First-principles data

Compound  Symmetry  System  Functional  Result
CaS2O7 (calcium disulfate)  C2  -  r²SCAN  volumetric mass density 2.43 g/cm3; ΔE vs. competing phases 5 meV atom⁻¹; atomization energy per atom 4.70 eV atom⁻¹
AlRbS2  C2/c  -  GGA-PBE  volumetric mass density 2.45 g/cm3; atomization energy per atom 3.90 eV atom⁻¹
Pt2Yb5  C2/c  -  r²SCAN  volumetric mass density 11.14 g/cm3; ΔE vs. competing phases -15 meV atom⁻¹; atomization energy per atom 3.96 eV atom⁻¹; DOS(EF) 0.87 per eV per atom
ZrHfCu2Se4  P3m1  -  r²SCAN  volumetric mass density 7.14 g/cm3; atomization energy per atom 4.64 eV atom⁻¹; DOS(EF) 0.588 per eV per atom
NiAuAs2  P-3m1  no spin  r²SCAN  volumetric mass density 9.89 g/cm3; atomization energy per atom 3.54 eV atom⁻¹; DOS(EF) 0.38 per eV per atom
Ac2O(CN2)2  C2/c  -  GGA-PBE  volumetric mass density 6.56 g/cm3; ΔE vs. competing phases 7 meV atom⁻¹; atomization energy per atom 6.53 eV atom⁻¹
BeYbSi  P6_3/mmc  -  r²SCAN  volumetric mass density 6.62 g/cm3; atomization energy per atom 4.02 eV atom⁻¹; DOS(EF) 1.44 per eV per atom
ZrH2Si2O5  C2  -  r²SCAN+rVV10  volumetric mass density 2.43 g/cm3; ΔE vs. competing phases 209 meV atom⁻¹; atomization energy per atom 5.79 eV atom⁻¹
Ti2MgI6  R-3m  -  r²SCAN+rVV10  volumetric mass density 4.85 g/cm3; ΔE vs. competing phases 1 meV atom⁻¹; atomization energy per atom 3.28 eV atom⁻¹
Fe2Co3Ca2O10  C2  -  r²SCAN  volumetric mass density 4.60 g/cm3; ΔE vs. competing phases 53 meV atom⁻¹; atomization energy per atom 5.16 eV atom⁻¹
La2NiPtO6  P21/c  -  r²SCAN+U  volumetric mass density 8.34 g/cm3; ΔE vs. competing phases -47 meV atom⁻¹
Ge3B4O12  R3  -  GGA-PBE  volumetric mass density 1.33 g/cm3; ΔE vs. competing phases 15 meV atom⁻¹; atomization energy per atom 5.86 eV atom⁻¹
BaZn4Ge4  I4/m  -  r²SCAN  volumetric mass density 5.99 g/cm3; ΔE vs. competing phases 194 meV atom⁻¹; atomization energy per atom 2.67 eV atom⁻¹; DOS(EF) 0.28 per eV per atom
CsSrBr3  Pnma  -  r²SCAN  volumetric mass density 3.72 g/cm3; atomization energy per atom 3.59 eV atom⁻¹
NaEuIr4P4  P4/mmm  -  r²SCAN  volumetric mass density 10.46 g/cm3; atomization energy per atom 5.30 eV atom⁻¹; DOS(EF) 0.32 per eV per atom
VRbF3  P6_3mc  -  r²SCAN+U  volumetric mass density 3.85 g/cm3; ΔE vs. competing phases 88 meV atom⁻¹